Calculated properties

Calculations on H adatom on mixed-terminated (Ru/Si) CsCl-type RuSi(110) in the presence of 6.2 adsorbed N per nm² (0.97 nm² cell) with optB88-vdW//rev-vdW-DF2 (remark: the same calculation in rev-vdW-DF2 missed its lab check on clean surfaces; the surface itself rearranges) yield a formation energy w.r.t. H2 gas of -0.10 eV and a ΔΔE_ads vs. clean surface (positive = weaker binding) of 0.09 eV.
With rev-vdW-DF2, we obtain for adsorbed cyclo-C(CH2CH3)(O)CHCCCH on the (100) surface of iridium (remark: this method missed its lab check) an energy of formation from CH4(g), H2O(g) and H2(g) of 6.40 eV.